Simulation summary

crystal; theory; remark; result
amorphous Ge31Ga11Se58; r2SCAN with HSE06's shift; "a learned potential made the glass; this method failed a lab check: Tauc gap, between like materials"; theoretical Tauc bandgap Eg 1.31 eV
SiZrPOx glass (Si:Zr:P = 72:23:5); r2SCAN with HSE06's shift; a learned potential made the glass; "theoretical Tauc bandgap Eg 6.07 eV; refractive index (633 nm) 1.589"
hafnium silicon oxide glass (Si/(Hf+Si) = 0.32); r2SCAN with HSE06's shift; a learned potential made the glass; "theoretical Tauc bandgap Eg 5.67 eV; refractive index (633 nm) 1.910"
Hf-Si-La-O-N glass (cation ratio Hf:Si:La = 52:32:16, N/(N+O) = 0.2); r2SCAN with HSE06's shift; a learned potential made the glass; "theoretical Tauc bandgap Eg 4.36 eV; refractive index (633 nm) 2.025"
HfZrYOx glass (Hf:Zr:Y = 47:31:22); r2SCAN with HSE06's shift; a learned potential made the glass; "theoretical Tauc bandgap Eg 5.28 eV; refractive index (633 nm) 2.110"
amorphous As39Sb30S31; r2SCAN with HSE06's shift; "a learned potential made the glass; this method failed a lab check: Tauc gap, between like materials"; theoretical Tauc bandgap Eg 0.845 eV
TiAlLaOx glass (Ti:Al:La = 40:36:24); r2SCAN with HSE06's shift; a learned potential made the glass; "theoretical Tauc bandgap Eg 4.41 eV; refractive index (633 nm) 2.042"
HfScLuOx glass (Hf:Sc:Lu = 59:25:16); r2SCAN with HSE06's shift; a learned potential made the glass; "theoretical Tauc bandgap Eg 5.50 eV; refractive index (633 nm) 2.044"
amorphous Sb50Ga12Te38; r2SCAN with HSE06's shift; "a learned potential made the glass; this method failed a lab check: Tauc gap, between like materials"; theoretical Tauc bandgap Eg 0.365 eV
amorphous Hf54Si37Al9 oxide; r2SCAN with HSE06's shift; a learned potential made the glass; "theoretical Tauc bandgap Eg 5.89 eV; refractive index (633 nm) 1.828"
amorphous Y82Zr11Mg7 oxynitride with 28% N; r2SCAN with HSE06's shift; a learned potential made the glass; "theoretical Tauc bandgap Eg 3.34 eV; refractive index (633 nm) 2.217"
hafnium silicon oxide glass (Hf0.76Si0.24O2); r2SCAN with HSE06's shift; a learned potential made the glass; "theoretical Tauc bandgap Eg 5.71 eV; refractive index (633 nm) 1.950"